Calculated properties

When the gas-phase dissociative electron attachment e⁻ + Hthd → (CH3)3CC(OH)CHCO⁻ (rearranged) + tBu (parent molecule: 2,2,6,6-tetramethyl-3,5-heptanedione (enol)) is calculated with B2GP-PLYP-D3(BJ)//ωB97X-D3(BJ) (remark: not checked against measurements), the thermochemical threshold energy at 0 K is 0.67 eV.
When the gas-phase dissociative electron attachment e⁻ + SiF4 → SiF3⁻ + F is calculated with ωB97M-V//ωB97X-D3(BJ) (remark: not checked against measurements), the thermochemical threshold energy at 0 K is 4.47 eV.